DFT results

Task: estimate the r2SCAN shifted to the HSE06 gap result for Cs2TlAsF6 (Fm-3m).
Answer: n_∞ 1.76, high-frequency relative permittivity 3.09, index of refraction n for 589 nm light 1.81, V-number 18, direct optical absorption onset E_onset at 1 μm⁻¹ 3.49 eV and calculated energy difference ΔE (absorption onset minus band gap) 0.01 eV

Task: estimate the r2SCAN+U result for PuO2 (Fm-3m).
Answer: Pu-site μ_spin magnitude (incl. SOC) 3.48 Bohr magnetons

Task: estimate the r2SCAN meta-GGA result for the 193Ir Mössbauer spectrum of GdIr3B2 (P6/mmm).
Answer: Ir Mössbauer isomer shift with respect to iridium metal -0.14 mm/s

Task: estimate the r2SCAN+rVV10 result for RaSrSe2 (R-3m).
Answer: n-type DOS effective mass 1.0 m0, CB effective density of states at room temperature 2.6e+19 per cm³, energy separation to the next conduction band 2.60 eV, hole effective mass m_p* 0.93 m0, density-of-states mass m_d* for holes 1.3 m0 and VB effective density of states at room temperature 3.5e+19 per cm³

Task: estimate the r2SCAN meta-GGA result for BiAu2 (I4/mmm).
Answer: real permittivity ε′ at 633 nm -20 and imaginary part of the dielectric constant at a wavelength of 633 nm 43

Q: What does r2SCAN meta-GGA give for PdLaSr2 (P4/nmm)?
A: The E_f is -0.4 eV per atom.

Task: estimate the r2SCAN+rVV10 shifted to the HSE06 gap result for C6H7NO3 (P2_1/m).
Answer: real part of the refractive index for E ∥ b at 589 nm 1.50, 589 nm refractive index along an indicatrix axis inclined at 27° to a 1.78 and n (λ = 589 nm, E at 25° to c) 1.87

Task: estimate the r2SCAN+rVV10 result for C30H24Cl2CuN4O2 (P-1).
Answer: Cu local moment 0.58 Bohr magnetons and Cl local moment 0.09 Bohr magnetons

Q: What does r2SCAN meta-GGA give for In4PdZr5 (P4/mmm)?
A: The DOS at the Fermi level is 0.60 per eV per atom.

Task: estimate the r2SCAN meta-GGA result for SnCuZr4C2 (P-6m2).
Answer: Fermi-level density of states g(E_F) in the presence of SOC 0.77 per eV per atom

Task: estimate the r2SCAN meta-GGA result for AlCu2Ba2F12 (P-1).
Answer: band gap pressure coefficient -3.4 meV/GPa, calculated slope of E_g versus the natural logarithm of volume 0.22 eV, calculated dE_g^dir/d ln V 0.35 eV, volume scaling exponent of the magnetic moment 0.03 and bulk modulus of elasticity 64.5 GPa

Q: What does r2SCAN meta-GGA give for LaMgPd6 (P4/mmm)?
A: The ħω_p (intraband, unscreened) is 3.89 eV, the lowest principal unscreened plasma frequency is 3.79 eV, the lowest plasmon energy ħω_pl is 9.46 eV, the solar absorptance of an opaque sample is 48 %, the visible light transmittance of a 10 nm film is 25 % and the bandwidth of hyperbolic dispersion is 0.00 eV.

Task: estimate the r2SCAN meta-GGA result for OsHo3 (Pnma).
Answer: ρ × λ (worst axis) 34.0 ×10⁻¹⁶ Ω m²

Q: What does r2SCAN meta-GGA give for scheelite NbGdO4?
A: The mean Bader atomic volume of gadolinium is 13.7 Å³, the mean Bader atomic volume of niobium is 9.9 Å³ and the mean Bader atomic volume of oxygen is 13.3 Å³.

Q: What does r2SCAN meta-GGA give for CuPt6Ba2Si (R-3m)?
A: The real permittivity ε′ at 633 nm is -0.84 and the imaginary part of the dielectric constant at a wavelength of 633 nm is 20.

Q: What does r2SCAN meta-GGA give for Sn2Ni4Ca (I4/mcm)?
A: The shortest Ni–Ni distance is 2.51 Å, the Ni–Sn nearest-neighbor distance is 2.53 Å and the Ca–Ni nearest-neighbor distance is 3.03 Å.

Task: estimate the r2SCAN meta-GGA result for In4Ir5Fe (P4/mmm).
Answer: Fe–Ir nearest-neighbor distance 2.60 Å and Ir–In nearest-neighbor distance 2.80 Å

Task: estimate the r2SCAN meta-GGA result for SnGaNi6 (P4/mmm).
Answer: 3d-projected electron count per Ni site in the occupied bands 8.9, normalized first moment of the occupied Ni 3d projected density of states about E_F -1.88 eV, 4s-projected electron count per Ga site in the occupied bands 1.3, normalized first moment of the occupied Ga 4s projected density of states about E_F -7.34 eV, 4p-projected electron count per Ga site in the occupied bands 2.5 and normalized first moment of the occupied Ga 4p projected density of states about E_F -4.29 eV

Task: estimate the r2SCAN meta-GGA result for Ba2GeSi (P21/m).
Answer: E_f -0.6 eV per atom

Q: What does r2SCAN meta-GGA give for Ir3Nb12Ta (Pmmm)?
A: The abs. cross section per particle volume (small sphere in water, 400–700 nm) is 9.6 μm²/μm³ and the abs. cross section per particle volume (small sphere in water, 700–1350 nm) is 2.9 μm²/μm³.

Task: estimate the r2SCAN meta-GGA result for Ni6GeSb (P4/mmm).
Answer: 3d-projected electron count per Ni site in the occupied bands 8.9, normalized first moment of the occupied Ni 3d projected density of states about E_F -2.14 eV, 4s-projected electron count per Ge site in the occupied bands 1.5, normalized first moment of the occupied Ge 4s projected density of states about E_F -10.04 eV, 4p-projected electron count per Ge site in the occupied bands 3.1 and normalized first moment of the occupied Ge 4p projected density of states about E_F -5.08 eV

Q: What does r2SCAN meta-GGA give for the 119Sn Mössbauer effect in SnIr5Sc2 (Pbam)?
A: The Sn Mössbauer isomer shift with respect to CaSnO3 or SnO2 is 1.28 mm/s, the QS(Sn) is 0.51 mm/s, the tin electric field gradient (V_zz) is -6.14 ×10²¹ V/m² and the η of the EFG at Sn is 0.22.

Q: What does r2SCAN meta-GGA give for antiperovskite ZnNi3C?
A: The imaginary part of the dielectric constant due to interband transitions at 0.5 eV is 66, the imaginary part of the dielectric constant due to interband transitions at 0.75 eV is 50, the imaginary part of the dielectric constant due to interband transitions at 1 eV is 36, the imaginary part of the dielectric constant due to interband transitions at 1.25 eV is 15, the imaginary part of the dielectric constant due to interband transitions at 1.5 eV is 11 and the imaginary part of the dielectric constant due to interband transitions at 2 eV is 16.

Q: What does r2SCAN meta-GGA give for MnNbSi (Pnma)?
A: The mean Bader atomic volume of niobium is 14.3 Å³, the mean Bader atomic volume of manganese is 12.0 Å³ and the mean Bader atomic volume of silicon is 16.1 Å³.

Q: What does r2SCAN meta-GGA give for In2Cu2PtPdTi2 (P-4m2)?
A: The Fermi-level density of states g(E_F) in the presence of SOC is 0.48 per eV per atom.

Task: estimate the r2SCAN+rVV10 result for TaK3Te3S (R3m).
Answer: hull distance 18 meV per atom, cohesion energy 3.78 eV per atom, crystal density 4.11 g/cm^3 and ΔE_f with SOC -1.068 eV per atom

When CoPt3 (L1_2 ordered, Pm-3m) is measured, the ordered moment is 1.64 μB (for Co, bulk, chemically ordered, polarized neutron scattering).
Task: estimate the r2SCAN meta-GGA result for CoPt3 (R-3m).
Answer: Co local moment 2.22 Bohr magnetons

Q: What does r2SCAN meta-GGA give for TaYON2 (Pnma)?
A: The effective mass of holes in the a direction is 0.18 m0, the hole effective mass along [001] is 0.55 m0 and the hole effective mass along the b axis is 14 m0.

Q: What does r2SCAN shifted to the HSE06 gap give for Li2AuNpO6 (C2/m)?
A: The calculated energy difference ΔE (absorption onset minus band gap) is 0.26 eV, the direct optical absorption onset E_onset at 10 μm⁻¹ is 3.43 eV, the direct optical absorption coefficient α at λ = 589 nm is 0.00 per μm and the photovoltaic efficiency limit of a 0.5 μm film from direct optical transitions is 14.6 %.

Q: What does r2SCAN meta-GGA give for Pt6Pd2La2Sb (Amm2)?
A: The reflectivity at 450 nm is 52 %, the reflectivity at 550 nm is 55 %, the reflectivity at 633 nm is 59 % and the reflectivity at 650 nm is 60 %.

Q: What does r2SCAN+rVV10 shifted to the HSE06 gap give for TiMnRb2S4 (Fddd)?
A: The n_∞ is 2.06, the high-frequency relative permittivity is 4.26, the index of refraction n for 589 nm light is 2.18, the birefringence in the long-wavelength limit is 0.213, the refractive-index anisotropy at 589 nm is 0.249 and the direct optical absorption onset E_onset at 1 μm⁻¹ is 2.69 eV.

Task: estimate the r2SCAN meta-GGA result for SnMgRb2F6 (Fm-3m).
Answer: splitting of the top two valence bands 2.81 eV